Simulation summary

formula, symmetry, case, functional, result
PbSnO3, C2/m, "+1.5% biaxial strain in the (001) plane, other dimensions held", rev-vdW-DF2, E_strain 4.157 meV atom⁻¹; avg. in-plane stress (+ = tension) 2.991 GPa
A15 Ti₃Ir, Pm3̄n, +2.25% uniaxial strain along [110], MACE-MPA-0 (machine-learned potential), "E_strain 2.268 meV atom⁻¹; σ (uniaxial, tension positive) 2.139 GPa"